Simulation summary

Calculations on Mg4Cd4S4TeSe3 (I4/mmm, No. 139) with PBEsol yield a Debye characteristic temperature from elastic data of 321.6 K. With PET-OMAD-S (machine-learned potential), we obtain for Sr2Mg2GaSn (P21/m, No. 11) a Debye characteristic temperature from elastic data of 241.7 K. Calculations on Al5PAsSb3 (Imm2, No. 44) with PET-MAD-S 1.6 (machine-learned potential) yield a Debye characteristic temperature from elastic data of 332.0 K. Calculations on Zr5Ni2 (C2/c, No. 15) with PBEsol yield a Debye characteristic temperature from elastic data of 237.5 K. With PBEsol, we obtain for Ag4CuIn (Amm2, No. 38) a Debye characteristic temperature from elastic data of 208.2 K. Calculations on Zr5NbC6 (C2/m, No. 12) with PBEsol yield a Debye characteristic temperature from elastic data of 735.3 K. Calculations on KRbAg2O4 (Amm2) with optPBE-vdW yield a Debye characteristic temperature from elastic data of 220.1 K. With PET-OMat-S (machine-learned potential), we obtain for Sr2Ni4Mg3Zn3 (Cmmm) a Debye characteristic temperature from elastic data of 309.6 K. Calculations on Pb7S3Se4 (C2/m, No. 12) with PBEsol yield a Debye characteristic temperature from elastic data of 215.0 K. Calculations on Co3SiGe3 (Cm) with SevenNet-0 (machine-learned potential) yield a Debye characteristic temperature from elastic data of 321.2 K. Calculations on Cs4BeAs2 (R-3m, No. 166) with LDA yield a Debye characteristic temperature from elastic data of 126.3 K. Calculations on Ti6C3S2 (C2/m, No. 12) with MACE-MPA-0 (machine-learned potential) yield a Debye characteristic temperature from elastic data of 622.9 K.